DFT results

- Rh2Al3 in P-3m1: RPA@r2SCAN energy relative to the I4/mmm structure 55.23 meV/atom
- CaO2 in Fm-3m: RPA@r2SCAN (remark: doubtful: a missing or small moment may come from starting with too little spin, or none) energy relative to the I4/mmm structure 602.3 meV/atom
- rock-salt SnSe in Fm-3m: DFT (LDA) energy relative to the I4/mmm structure -60.85 meV/atom
- HfPd2Cu in P4/mmm: DFT-HSE06 (remark: doubtful: it includes the strain energy of another functional's geometry) energy relative to the I4/mmm structure 49.26 meV/atom
- Li4Zn3 in P6/mmm: DFT-HSE06 (remark: doubtful: it includes the strain energy of another functional's geometry) energy relative to the I4/mmm structure -35.50 meV/atom
- SnTe in P63/mmc: PET-MAD-S 1.6 (machine-learned potential) energy relative to the I4/mmm structure 25.46 meV/atom
- Ti2Ag3 in P4/nmm: SCAN+rVV10 (remark: doubtful: it includes the strain energy of another functional's geometry) energy relative to the I4/mmm structure -58.55 meV/atom
- hcp In: M06-SX (remark: doubtful: it includes the strain energy of another functional's geometry) energy relative to the I4/mmm structure -4.90 meV/atom
- NbSn in R-3m: r2SCAN+rVV10 (remark: doubtful: it includes the strain energy of another functional's geometry) energy relative to the I4/mmm structure 152.9 meV/atom
- TaMo6 in Fmmm: DFT-HSE06 (remark: doubtful) energy relative to the I4/mmm structure 65.13 meV/atom
- Ag2Zn5Al in I4/mmm, relaxed from I4mm: r2SCAN-L (remark: doubtful: it includes the strain energy of another functional's geometry) energy relative to the I4/mmm structure -0.020 meV/atom
- MgIrLi2 in P4/mmm: optB86b-vdW energy relative to the I4/mmm structure 26.04 meV/atom
- SrNi2Ga2 in P4/nmm: optB88-vdW (remark: doubtful: it includes the strain energy of another functional's geometry) energy relative to the I4/mmm structure -4.37 meV/atom
- Pt2CuZn in Pmmm: DFT-HSE06 (remark: doubtful: it includes the strain energy of another functional's geometry) energy relative to the I4/mmm structure 6.72 meV/atom
- CaNi2Sb2 in C2/m: r2SCAN-L (remark: doubtful: it includes the strain energy of another functional's geometry) energy relative to the I4/mmm structure -13.95 meV/atom
- Ir3Au in P4/mmm: DFT-r2SCAN (remark: doubtful) energy relative to the I4/mmm structure -145.5 meV/atom
- hcp Sn: DFT (LDA) (remark: doubtful: it includes the strain energy of another functional's geometry) energy relative to the I4/mmm structure 5.95 meV/atom
- PuGa in P4/mmm: DFT-HSE06 (remark: not the ground state; doubtful: it includes the strain energy of another functional's geometry) energy relative to the I4/mmm structure 142.0 meV/atom
- GaSe in Fm-3m: DFT-HSE06 (remark: doubtful: it includes the strain energy of another functional's geometry) energy relative to the I4/mmm structure 47.44 meV/atom
- BaO2 in I41/amd: DFT-PBEsol energy relative to the I4/mmm structure 1006 meV/atom
- HgF in Fm-3m: HSE06+D3(BJ) (remark: doubtful: it includes the strain energy of another functional's geometry) energy relative to the I4/mmm structure 486.4 meV/atom
- WZnAl2 in Pmm2: SCAN (remark: doubtful: it includes the strain energy of another functional's geometry) energy relative to the I4/mmm structure 119.5 meV/atom
- CrFe2Ru in P4mm: DFT-r2SCAN (remark: not the ground state; doubtful: it includes the strain energy of another functional's geometry) energy relative to the I4/mmm structure -83.66 meV/atom
- Ta3Mo4 in I4mm: rSCAN (remark: doubtful: it includes the strain energy of another functional's geometry) energy relative to the I4/mmm structure 49.96 meV/atom